crystal; space group; case; functional; remark; result
Mg(10-11) on top of Ga7Te10(01-12); -; -; r2SCAN+rVV10 with HSE06 band edges; this method failed a lab check: a barrier's change between two metals on one substrate; "electron barrier 0.725 eV; hole barrier 0.762 eV"
scandium gallium carbide Sc6Ga2C; Fm-3m; partner: GaN(10-10); r2SCAN with HSE06's edges; -; "Schottky barrier for electrons against GaN(10−10) by r2SCAN with HSE06's edges 1.30 eV; Schottky barrier for holes against GaN(10−10) by r2SCAN with HSE06's edges 1.90 eV"
Li2O(111) grown on Ba5Nb4O15(0001); -; -; r2SCAN+rVV10; -; "work of separation 1.04 J/m²; shortest distance across 1.88 Å; interface dipole 1.12 eV"
Fm-3m SrF2(110) on I41/a BaMoO4(001), fit 2; -; -; r2SCAN+rVV10 with HSE06 band edges; -; "valence offset (film less substrate) -1.57 eV; conduction offset (film less substrate) 1.97 eV"
orthorhombic CsPbBr3(010) with a PrOCl(001) overlayer; -; -; r2SCAN+rVV10 with HSE06 band edges; 4f levels left out; "valence offset (film less substrate) -1.72 eV; conduction offset (film less substrate) 2.51 eV"
tetragonal MoO2(101) grown on MoN(11-20); -; -; r2SCAN+rVV10; -; "work of separation 3.70 J/m²; shortest distance across 2.04 Å"
Mo0.75W0.25Se2 on PtTeSe; -; -; HSE06 with r2SCAN's spin-orbit shift; -; "calculated lower sheet's gap 1.13 eV; calculated upper sheet's gap 1.78 eV"
Co2MnSi(110) on top of LaGaO3(100); -; -; r2SCAN+rVV10 with HSE06 band edges; this method failed a lab check: a barrier's change between two metals on one substrate; "electron barrier 1.75 eV; hole barrier 3.75 eV"